[PBE] Li2Ag5 (C2/m), (100) surface, 4.9 Å film: E_surf = 0.74 J/m²
[PBE+D3] muriate of potash (KCl), (001) surface plane, 9.4 Å thick film (remark: doubtful: it includes the strain energy of another functional's geometry): E_surf = 0.23 J/m²; vs observed: surface energy = 0.11 J/m² (single crystal, (001) face, 298 K, in air, cleavage)
[WC] niobium monohydride (NbH) (I4/mmm, tetragonal), (001) surface plane, 11.8 Å thick film (remark: doubtful: it includes the strain energy of another functional's geometry): E_surf = 2.72 J/m²
[r²SCAN] L12 PtAu3(111), 4.7 Å thick film (remark: doubtful: it includes the strain energy of another functional's geometry): E_surf = 1.07 J/m²
[PET-OMAD-S (machine-learned potential)] Al2InGa3Sb6(10-10) (P31m, trigonal), 6.6 Å thick film: E_surf = 0.51 J/m²
[PBEsol] alpha-quartz GeO2 (P3221), (0001) surface, 9.5 Å film: E_surf = 0.65 J/m²
[PBEsol] K2PtH4(100) (I4/mmm, tetragonal), 8.5 Å thick film: E_surf = 0.26 J/m²
[PET-OMat-S (machine-learned potential)] CdSnPAs(11-20) (R3m, rhombohedral), 8.5 Å thick film: E_surf = 0.34 J/m²
[LDA] wurtzite cadmium(II) selenide(10-10) (P63mc, hexagonal), 3.8 Å thick film (remark: doubtful: it includes the strain energy of another functional's geometry): E_surf = 0.42 J/m²
[PBE] lithium borocarbide (LiBC) (P63/mmc, hexagonal), (11-20) surface plane, 6.9 Å thick film: E_surf = 2.76 J/m²
[RPBE] ordered Mg0.25Zn0.75O(010) (Cm, monoclinic), 8.1 Å thick film (remark: doubtful: it includes the strain energy of another functional's geometry): E_surf = 1.13 J/m²
[PBEsol] PtNiGeSi (Pmn21), (010) surface, 10.8 Å film: E_surf = 1.67 J/m²
[EAM (force field)] WTa(010) (Cmmm, orthorhombic), 13.7 Å thick film: E_surf = 2.26 J/m²
[PBE] LaRhGe3 (I4mm), (100) surface, 6.7 Å film: E_surf = 0.93 J/m²
[PBE] InAlNSb(11-20) (P3m1, trigonal), 9.7 Å thick film (remark: doubtful: it includes the strain energy of another functional's geometry): E_surf = 0.11 J/m²
[PBE+D3] InGaO3(0001) (R-3, rhombohedral), 14.1 Å thick film (remark: doubtful: it includes the strain energy of another functional's geometry): E_surf = 1.36 J/m²